Computed values

| compound | symmetry | system | method | remark | result |
|---|---|---|---|---|---|
| SrGa2Si2O8 | C2/c | La on Sr's site, in the growth that favours it most | r2SCAN with HSE06 band edges | - | defect formation enthalpy with the Fermi energy at midgap -0.45 eV |
| L10 NiPt | P4/mmm | (100) face, Ni termination above Pt and, on the other side, Pt termination above Ni | r2SCAN | - | mean E_surf 2.23 J/m²; tensile surface stress averaged over both faces and all in-plane directions 0.7 N/m |
| MgCdO2 | R3m | F on O's site, site 3a at 0 0 0.89, in the growth that favours it most | r2SCAN with HSE06 band edges | - | defect formation enthalpy with the Fermi energy at midgap -0.67 eV |
| rhombohedral LaNi3 | R-3m | neutral Ni vacancy (V(Ni)), Wyckoff position 6c at (0, 0, 0.33), Ni-rich limit | r2SCAN | - | E_f (unrelaxed) 0.94 eV; change in total magnetic moment -0.8 Bohr magnetons |
| tetragonal BaMgO2 | P4/nmm | substitutional La impurity at the Ba site (La(Ba)) | r2SCAN with HSE06 band edges | - | trap level E_t − E_v (0/1+) 4.17 eV; trap depth E_c − E_t (0/1+) 0.02 eV |
| cubic La4As3 | I-43d | (100) face, As termination above 2 La | r2SCAN+rVV10 | - | vacuum work function 2.94 eV |
| orthorhombic HfSnS3 | Pnma | antisite S on the Sn sublattice (S(Sn)), in the growth limit that most favours this defect | r2SCAN+rVV10 with HSE06 band edges | further charges may be stable | formation energy (charge +2, Fermi level at VBM) 1.75 eV; formation energy (charge +1, Fermi level at VBM) 1.98 eV; formation energy (charge 0, Fermi level at VBM) 2.18 eV |
| monoclinic SrSiN2 | P2_1/c | substitutional S impurity at the N site (S(N)), crystallographic site 4e, x/a = 0.29, y/b = 0.09, z/c = 0.92 | r2SCAN with HSE06 band edges | further charges may be stable | number of unpaired electrons per defect of charge +1 0.00; number of unpaired electrons per defect of charge 0 1; number of unpaired electrons per defect of charge -3 0.00 |
| 4H-silicon carbide | - | Al–vacancy defect pair (Al(Si)–V(Si)) | HSE06 | Al_Si–v_Si can rearrange into a lower defect; another spin is within 0.1 eV | magnetic moment (q = -3) 2 Bohr magnetons |
| orthorhombic GdPS | Pnma | (001) face, S termination above S and Gd, from the bulk band edges | r2SCAN | - | IP 5.58 eV |
| LuY3O6 | C2 | F on O's site, site 4c at 0.1 0.41 0.49, in the growth that favours it most | r2SCAN with HSE06 band edges | - | defect formation enthalpy with the Fermi energy at midgap -1.38 eV |
| trigonal yttrium fluoride (YF3) | P-3c1 | F vacancy (V(F)), at (x, y, z) = (0.07, 0.37, 0.92), Wyckoff 12g | DD-RSH-CAM | further charges may be stable | trap level E_t − E_v (0/1+) 10.31 eV; trap depth E_c − E_t (0/1+) 3.14 eV; trap level E_t − E_v (1-/0) 10.34 eV; trap depth E_c − E_t (1-/0) 3.10 eV |